ωB97X-D3(BJ) gives gaseous TiCl3(dmae)⁺ (doublet, rearranged, cation of: trichloro(2-dimethylaminoethoxo)titanium) a Hirshfeld partial charge on titanium of 0.49 e, a minimum Hirshfeld charge on a single Cl atom of -0.13 e, a maximum Hirshfeld atomic charge q_max(Cl) of -0.08 e, an integrated spin density on the Ti atom (Hirshfeld partitioning) of 0.00 and a Hirshfeld spin population on each Cl atom of 0.00.